DFT results

## NbS<sub>2</sub> (niobium disulfide) (R-3m), +1.2% biaxial strain in the (0001) plane
rev-vdW-DF2 results
density of states within about 0.2 eV of the Fermi level: 0.675 states/eV per atom
mean Fermi velocity: 4.045 10⁵ m/s

## BaCr2O4 (I41/amd), on the lattice of BaMo2O4
PBEsol+DMFT results
largest lasting moment of a d shell in the paramagnet: 3.005 μB
largest instantaneous moment of a d shell: 3.132 μB

## MoRu<sub>5</sub> (Cmmm), +2% biaxial strain in the (001) plane
r2SCAN meta-GGA results
volume: 14.2 Å³/atom

## Sc<sub>2</sub>Cu<sub>2</sub>In (P4/mbm)
r2SCAN meta-GGA results
formation energy: -0.42 eV/atom